Calculated properties

* orthorhombic KEuSi [Cmcm, #63]: r2SCAN+rVV10 mean surface energy of the equilibrium shape 0.31 J/m², share of the equilibrium shape on its main form of face 52 %, flatness of the equilibrium shape 2.31, elongation of the equilibrium shape 1.24, sphericity of the equilibrium shape 0.78, formation energy of a 5 nm particle -0.215 eV per atom
* Sc2B2Cl [P63/mmc], face: (0 0 1): DFT-r2SCAN mean surface energy of the equilibrium shape 0.99 J/m², share of the equilibrium shape on its main form of face 55 %, flatness of the equilibrium shape 2.65, elongation of the equilibrium shape 1, sphericity of the equilibrium shape 0.79, formation energy of a 5 nm particle -1.086 eV per atom
* tetragonal SrO [P4/mnc, #128]: DFT-r2SCAN mean surface energy of the equilibrium shape 0.61 J/m², share of the equilibrium shape on its main form of face 52 %, flatness of the equilibrium shape 1.89, elongation of the equilibrium shape 1, sphericity of the equilibrium shape 0.81, formation energy of a 5 nm particle -2.768 eV per atom
* tetragonal Ba$_{3}$Ti$_{2}$O$_{7}$ [I4/mmm, #139]: r2SCAN+U+rVV10 mean surface energy of the equilibrium shape 0.89 J/m², share of the equilibrium shape on its main form of face 51 %, flatness of the equilibrium shape 1.89, elongation of the equilibrium shape 1, sphericity of the equilibrium shape 0.82, formation energy of a 5 nm particle -3.264 eV per atom
* Na4LiF5 [I4/m], face: (0 0 1): r2SCAN+rVV10 mean surface energy of the equilibrium shape 0.43 J/m², share of the equilibrium shape on its main form of face 66 %, flatness of the equilibrium shape 1.01, elongation of the equilibrium shape 1, sphericity of the equilibrium shape 0.81, formation energy of a 5 nm particle -2.950 eV per atom
* triclinic Hg$_{2}$Mo$_{3}$Br$_{8}$ [P-1, #2]: r2SCAN+rVV10 mean surface energy of the equilibrium shape 0.14 J/m², share of the equilibrium shape on its main form of face 34 %, flatness of the equilibrium shape 1.3, elongation of the equilibrium shape 1.19, sphericity of the equilibrium shape 0.86, formation energy of a 5 nm particle -0.612 eV per atom
* hexagonal Zr$_{3}$Ti$_{3}$BSb$_{2}$ [P-62m, #189]: DFT-r2SCAN mean surface energy of the equilibrium shape 1.76 J/m², share of the equilibrium shape on its main form of face 44 %, flatness of the equilibrium shape 1, elongation of the equilibrium shape 1.05, sphericity of the equilibrium shape 0.96, formation energy of a 5 nm particle -0.454 eV per atom
* alpha-Y$_{2}$TiO$_{5}$: DFT-r2SCAN mean surface energy of the equilibrium shape 1.06 J/m², share of the equilibrium shape on its main form of face 52 %, flatness of the equilibrium shape 1.25, elongation of the equilibrium shape 1.11, sphericity of the equilibrium shape 0.86, formation energy of a 5 nm particle -3.619 eV per atom
* tetragonal CaNiBN [P4/nmm, #129]: DFT-r2SCAN mean surface energy of the equilibrium shape 1.08 J/m², share of the equilibrium shape on its main form of face 57 %, flatness of the equilibrium shape 1.61, elongation of the equilibrium shape 1, sphericity of the equilibrium shape 0.85, formation energy of a 5 nm particle -0.870 eV per atom
* orthorhombic Hf$_{9}$PdZn$_{3}$Pb [Amm2, #38]: r2SCAN+rVV10 mean surface energy of the equilibrium shape 0.68 J/m², share of the equilibrium shape on its main form of face 78 %, flatness of the equilibrium shape 6.53, elongation of the equilibrium shape 1.01, sphericity of the equilibrium shape 0.54, formation energy of a 5 nm particle -0.058 eV per atom
* tetragonal MgZr [P4/nmm, #129], face: (0 0 1): DFT-r2SCAN mean surface energy of the equilibrium shape 1.11 J/m², share of the equilibrium shape on its main form of face 31 %, flatness of the equilibrium shape 1.46, elongation of the equilibrium shape 1, sphericity of the equilibrium shape 0.91, formation energy of a 5 nm particle 0.215 eV per atom
* tetragonal CdIn$_{2}$Te$_{4}$ [P-42m, #111]: r2SCAN+rVV10 mean surface energy of the equilibrium shape 0.49 J/m², share of the equilibrium shape on its main form of face 32 %, flatness of the equilibrium shape 1.19, elongation of the equilibrium shape 1, sphericity of the equilibrium shape 0.94, formation energy of a 5 nm particle -0.333 eV per atom
* monoclinic KGe$_{5}$P$_{7}$ [P2/m, #10]: r2SCAN+rVV10 mean surface energy of the equilibrium shape 0.28 J/m², share of the equilibrium shape on its main form of face 38 %, flatness of the equilibrium shape 1.27, elongation of the equilibrium shape 3.79, sphericity of the equilibrium shape 0.71, formation energy of a 5 nm particle -0.042 eV per atom
* EuWO4 [I41/a]: DFT-r2SCAN mean surface energy of the equilibrium shape 0.68 J/m², share of the equilibrium shape on its main form of face 48 %, flatness of the equilibrium shape 1.19, elongation of the equilibrium shape 1, sphericity of the equilibrium shape 0.93, formation energy of a 5 nm particle -2.786 eV per atom
* monoclinic Ga$_{3}$CrO$_{6}$ [P2$_{1}$/m, #11]: r2SCAN+U mean surface energy of the equilibrium shape 0.96 J/m², share of the equilibrium shape on its main form of face 45 %, flatness of the equilibrium shape 1.68, elongation of the equilibrium shape 1.21, sphericity of the equilibrium shape 0.79, formation energy of a 5 nm particle -2.130 eV per atom
* BaPd5 [P6/mmm]: DFT-r2SCAN mean surface energy of the equilibrium shape 1.27 J/m², share of the equilibrium shape on its main form of face 30 %, flatness of the equilibrium shape 1, elongation of the equilibrium shape 1.18, sphericity of the equilibrium shape 0.97, formation energy of a 5 nm particle -0.173 eV per atom
* CsTi10Ge10Sb10 [I4/mmm]: r2SCAN+rVV10 mean surface energy of the equilibrium shape 0.83 J/m², share of the equilibrium shape on its main form of face 52 %, flatness of the equilibrium shape 2.61, elongation of the equilibrium shape 1, sphericity of the equilibrium shape 0.80, formation energy of a 5 nm particle -0.325 eV per atom
* rhombohedral Hf$_{4}$GaC$_{3}$ [R-3m, #166], face: (0 1 5): DFT-r2SCAN mean surface energy of the equilibrium shape 1.88 J/m², flatness of the equilibrium shape 1.02, elongation of the equilibrium shape 1, sphericity of the equilibrium shape 0.84, formation energy of a 5 nm particle -0.739 eV per atom, share of the equilibrium shape on {015} 4 %
* rhombohedral Tl$_{2}$Pb$_{2}$S$_{3}$ [R-3m, #166]: r2SCAN+rVV10 mean surface energy of the equilibrium shape 0.29 J/m², share of the equilibrium shape on its main form of face 38 %, flatness of the equilibrium shape 1.78, elongation of the equilibrium shape 1, sphericity of the equilibrium shape 0.84, formation energy of a 5 nm particle -0.489 eV per atom
* orthorhombic TaSi$_{2}$ [Cmcm, #63]: DFT-r2SCAN mean surface energy of the equilibrium shape 0.98 J/m², share of the equilibrium shape on its main form of face 77 %, flatness of the equilibrium shape 1.01, elongation of the equilibrium shape 1.06, sphericity of the equilibrium shape 0.89, formation energy of a 5 nm particle -0.128 eV per atom
* trigonal Li$_{6}$Mo$_{2}$Te$_{3}$Se$_{4}$ [P312, #149]: r2SCAN+rVV10 mean surface energy of the equilibrium shape 0.31 J/m², share of the equilibrium shape on its main form of face 74 %, elongation of the equilibrium shape 1
* CsCl-type ScPt: DFT-PBEsol mean surface energy of the equilibrium shape 1.35 J/m², flatness of the equilibrium shape 1, elongation of the equilibrium shape 1, sphericity of the equilibrium shape 0.93, formation energy of a 5 nm particle -1.018 eV per atom
* trigonal AgSbTeO$_{6}$ [P-31c, #163], face: (0 0 1): DFT-r2SCAN mean surface energy of the equilibrium shape 0.65 J/m², share of the equilibrium shape on its main form of face 46 %, flatness of the equilibrium shape 2.77, elongation of the equilibrium shape 1, sphericity of the equilibrium shape 0.79, formation energy of a 5 nm particle -0.992 eV per atom
* tetragonal Ba$_{4}$Nd$_{4}$Cd$_{4}$HF [I-4, #82], face: (0 0 1): r2SCAN+rVV10 (remark: with most of the surface rearranged) mean surface energy of the equilibrium shape 0.60 J/m², share of the equilibrium shape on its main form of face 37 %, flatness of the equilibrium shape 1.56, elongation of the equilibrium shape 1, sphericity of the equilibrium shape 0.90, formation energy of a 5 nm particle -0.538 eV per atom
* cubic Re$_{25}$Ga$_{4}$ [I-43m, #217], face: (1 0 0): DFT-r2SCAN mean surface energy of the equilibrium shape 2.73 J/m², share of the equilibrium shape on its main form of face 51 %, flatness of the equilibrium shape 1, elongation of the equilibrium shape 1, sphericity of the equilibrium shape 0.95, formation energy of a 5 nm particle 0.360 eV per atom
* rhombohedral AgW$_{13}$Te$_{4}$Se$_{22}$ [R3, #146]: r2SCAN+rVV10 mean surface energy of the equilibrium shape 0.40 J/m², share of the equilibrium shape on its main form of face 68 %, flatness of the equilibrium shape 5.21, elongation of the equilibrium shape 1, sphericity of the equilibrium shape 0.62, formation energy of a 5 nm particle -0.331 eV per atom
* trigonal CeNb$_{2}$C$_{3}$ [P-3m1, #164]: DFT-r2SCAN mean surface energy of the equilibrium shape 1.28 J/m², share of the equilibrium shape on its main form of face 100 %, flatness of the equilibrium shape 1, elongation of the equilibrium shape 1.04, sphericity of the equilibrium shape 0.81, formation energy of a 5 nm particle -0.385 eV per atom
* monoclinic Bi$_{6}$CuHf$_{6}$S$_{19}$Cl$_{5}$ [P2$_{1}$/m, #11]: r2SCAN+rVV10 (remark: with most of the surface rearranged) mean surface energy of the equilibrium shape 0.31 J/m², share of the equilibrium shape on its main form of face 30 %, flatness of the equilibrium shape 1.13, elongation of the equilibrium shape 2.51, sphericity of the equilibrium shape 0.81, formation energy of a 5 nm particle -1.137 eV per atom
* hexagonal HfTiNbSnB$_{5}$ [P-6m2, #187]: DFT-r2SCAN mean surface energy of the equilibrium shape 0.61 J/m², share of the equilibrium shape on its main form of face 83 %, flatness of the equilibrium shape 10.44, elongation of the equilibrium shape 1
* orthorhombic CsSrRuIr$_{3}$Si$_{2}$As$_{2}$ [Pmm2, #25]: DFT-r2SCAN mean surface energy of the equilibrium shape 0.68 J/m², share of the equilibrium shape on its main form of face 58 %, flatness of the equilibrium shape 3.42, elongation of the equilibrium shape 1, sphericity of the equilibrium shape 0.74, formation energy of a 5 nm particle -0.585 eV per atom
* monoclinic ZrO$_{2}$ [P2$_{1}$/m, #11]: DFT-r2SCAN mean surface energy of the equilibrium shape 1.14 J/m², share of the equilibrium shape on its main form of face 33 %, flatness of the equilibrium shape 1.15, elongation of the equilibrium shape 1.19, sphericity of the equilibrium shape 0.89, formation energy of a 5 nm particle -3.609 eV per atom; vs lab value: ZrO2 (monoclinic, P21/c): mean surface energy = 2.9 J/m² (surface enthalpy, hydrated surface, averaged over facets, calorimetry on nanoparticles)
* trigonal Ti$_{35}$N$_{36}$ [P3m1, #156]: DFT-PBEsol mean surface energy of the equilibrium shape 1.74 J/m², share of the equilibrium shape on its main form of face 61 %, flatness of the equilibrium shape 2.86, elongation of the equilibrium shape 1